Crystal, Space group, System, Method, Result
MnScSi, "P-62m, No. 189", -, r2SCAN, shear modulus 75 GPa; elastic modulus 178 GPa
InHf3N(021) surface, "Cmcm, No. 63", -, r2SCAN, surface energy γ 2.02 J m-2
Ge5TeSe4, C2/m, (31-2) surface, r2SCAN+rVV10, VBM depth below vacuum 4.60 eV
rhombohedral antimony selenide(01-15) surface, "R-3m, No. 166", -, r2SCAN+D4, surface energy γ 0.27 J m-2
NiMn2, "Immm, No. 71", -, r2SCAN, ρ 7.14 g/cm³; energy relative to competing phases 2 meV per atom; atomization energy per atom 3.90 eV/atom; N(EF) 0.53 per eV per atom
InRbO, "C2/m, No. 12", -, r2SCAN+rVV10, cell volume per atom 24.4 Å3/atom
ScGe3(151) surface, "Cmcm, No. 63", -, r2SCAN+rVV10, E_vac − EF 4.49 eV
silicon monosulfide, "Cmc21, No. 36", -, r2SCAN+D4, magnetic moment 0.00 μ_B/atom
BiMnO5As, "P-1, No. 2", -, r2SCAN, bulk modulus 62 GPa
Ga3Ir, "P42/mnm, No. 136", -, HSE06, computed direct band gap 0.33 eV; computed E_gap with SO coupling 0.00 eV
AuTi7C16O48, "P-1, No. 2", -, HSE06, computed band-gap energy 1.54 eV
Fe4Nb4Si7, "I4/mmm, No. 139", -, r2SCAN, bulk modulus 192 GPa
Al10Fe2La(001) surface, "Cmcm, No. 63", -, RPBE, DFT-RPBE adsorption energy E_ads of H -0.45 eV; CH3 adsorption energy (RPBE) 0.20 eV; ΔE(*H) − ΔE(*CH3) (GGA-RPBE) -0.66 eV
Cu16BiB15Se32, "I-4, No. 82", -, r2SCANh, ρ 5.81 g/cm³; energy relative to competing phases 47 meV per atom
monoclinic samarium molybdate, -, -, r2SCAN, cell volume per atom 14.0 Å3/atom
MnNi3Mg3O8, "C2/m, No. 12", -, r2SCAN+U, cell volume per atom 9.7 Å3/atom